Relaxed structures from a DFT study of the aqueous cleavage of the Ge-Ge bond of Ge(OH)2F-GeH3 (a cluster model of germanium) by F⁻; 3 further explicit waters

They can include metastable forms and fragments. Learned potentials proposed many of the starting structures.

The reactants' complex (2 F, 2 Ge, 11 H and 5 O atoms, charge -1, singlet), relaxed in B3LYP-D4 in a continuum of water:
20
pbc="F F F"
O -0.035 2.241 -0.247
Ge -0.817 1.137 0.914
O -1.218 -0.421 0.155
F 0.556 0.706 2.032
Ge -2.614 2.139 2.211
F 0.718 -1.432 -1.257
O 0.462 -3.717 -2.516
O 1.44 0.916 -2.102
O 2.284 -1.271 0.899
H 0.529 1.771 -0.922
H -0.481 -0.809 -0.401
H -3.766 2.432 1.242
H -2.056 3.424 2.833
H -3.019 1.119 3.282
H 0.555 -2.861 -2.02
H 0.324 -4.386 -1.829
H 2.388 1.008 -1.928
H 1.215 -0.017 -1.83
H 1.742 -1.383 0.081
H 1.792 -0.597 1.401

The products' complex (2 F, 2 Ge, 11 H and 5 O atoms, charge -1, singlet), relaxed in B3LYP-D4 in a continuum of water:
20
pbc="F F F"
O -0.171 1.478 1.238
Ge -0.17 1.874 -0.527
O -0.63 3.523 -1.078
F 1.572 2.425 -0.374
Ge -1.255 -2.503 -0.022
F -1.947 1.296 -0.669
O 2.281 -1.101 -0.623
O 1.803 -0.28 2.033
O 0.35 0.626 -1.725
H -1.032 1.104 1.484
H 1.079 0.349 1.793
H -0.136 -3.553 0.072
H -1.299 -1.924 -1.447
H -2.607 -3.171 0.292
H -1.585 3.55 -1.251
H -0.997 -1.377 0.99
H 1.626 -0.52 -1.067
H 1.36 -0.989 2.522
H 2.169 -0.88 0.327
H -0.411 0.074 -1.968

An intermediate (2 F, 2 Ge, 11 H and 5 O atoms, charge -1, singlet), relaxed in B3LYP-D4 in a continuum of water:
20
pbc="F F F"
O 1.316 0.097 -0.961
Ge 0.684 0.377 0.732
O -1.141 0.407 0.834
F 0.616 2.243 0.37
Ge 2.129 0.686 2.666
F 0.599 -1.546 0.909
O -1.044 -2.865 -0.835
O -2.532 1.008 -1.444
O -0.725 -0.743 -2.676
H 1.557 0.957 -1.341
H -2.392 1.94 -1.671
H 1.368 1.527 3.706
H 2.528 -0.667 3.279
H 3.387 1.449 2.216
H -1.462 -0.485 1.043
H -0.455 -2.467 -0.159
H -1.023 -2.199 -1.557
H -2.037 0.872 -0.597
H -1.425 -0.119 -2.378
H 0.053 -0.471 -2.136

An intermediate (2 F, 2 Ge, 11 H and 5 O atoms, charge -1, singlet), relaxed in B3LYP-D4 in a continuum of water:
20
pbc="F F F"
O 0.266 1.474 1.059
Ge 1.882 1.309 0.417
O 2.161 0.652 -1.167
F 2.787 0.423 1.635
Ge -2.01 1.415 -1.213
F 2.708 2.857 0.434
O 0.482 -1.273 -1.72
O 0.487 -2.575 0.663
O -0.497 -0.795 2.505
H -0.462 1.515 0.321
H 1.511 -0.094 -1.398
H -3.57 1.281 -0.921
H -2.152 2.438 -2.426
H -1.924 0.108 -2.136
H 0.422 -1.775 -0.865
H -0.387 -0.839 -1.825
H 0.09 -1.981 1.348
H -0.05 -3.381 0.683
H -1.465 -0.807 2.56
H -0.28 0.048 2.047

An intermediate (2 F, 2 Ge, 11 H and 5 O atoms, charge -1, singlet), relaxed in B3LYP-D4 in a continuum of water:
20
pbc="F F F"
O 1 0.813 0.035
Ge -1.207 0.459 0.191
O -1.091 -0.892 -0.98
F -3.004 0.09 0.521
Ge -1.498 2.796 -0.435
F 2.568 -1.147 0.173
O -0.72 -0.045 1.872
O 1.341 -1.717 -2.028
O 0.992 -2.286 1.969
H 1.231 1.222 -0.814
H -0.189 -1.088 -1.331
H -0.401 3.193 -1.435
H -1.385 3.64 0.845
H -2.892 2.957 -1.062
H -1.522 -0.252 2.378
H 1.891 -1.587 -1.204
H 1.268 -2.677 -2.138
H 1.648 -1.944 1.312
H 1.637 0.023 0.131
H 0.333 -1.559 1.999

An intermediate (2 F, 2 Ge, 11 H and 5 O atoms, charge -1, singlet), relaxed in B3LYP-D4 in a continuum of water:
20
pbc="F F F"
O -1.24 0.894 0.924
Ge 0.904 1.281 0.064
O 1.212 2.171 1.698
F 2.492 1.858 -0.709
Ge 1.642 -0.892 0.956
F 0.01 2.835 -0.486
O -2.264 -1.546 0.352
O -0.648 -1.951 -1.784
O 0.269 0.529 -1.571
H -1.812 1.556 0.506
H 0.094 -2.529 -1.553
H 2.075 -1.859 -0.171
H 0.539 -1.602 1.771
H 2.859 -0.713 1.894
H 0.907 3.089 1.634
H -1.641 0.012 0.694
H -3.178 -1.511 0.033
H -1.719 -1.79 -0.442
H -0.228 1.19 -2.077
H -0.275 -1.023 -1.733

An intermediate (2 F, 2 Ge, 11 H and 5 O atoms, charge -1, singlet), relaxed in B3LYP-D4 in a continuum of water:
20
pbc="F F F"
O -1.008 -0.954 -1.109
Ge 0.519 -0.556 -1.959
O 2.078 -1.356 -1.628
F 0.461 0.853 -3.043
Ge 0.982 -0.591 2.406
F 0.129 -1.659 -3.371
O -0.813 2.543 -0.116
O -2.235 0.462 0.922
O 0.988 0.701 -0.543
H -1.535 -1.59 -1.62
H -1.845 -0.096 0.209
H 1.743 -0.1 3.718
H 1.096 -2.148 2.727
H -0.489 -0.426 3.025
H 2.197 -2.116 -2.221
H -0.527 3.178 0.559
H -1.426 1.918 0.35
H -1.727 0.209 1.715
H 0.33 1.463 -0.416
H 1.079 0.263 0.396
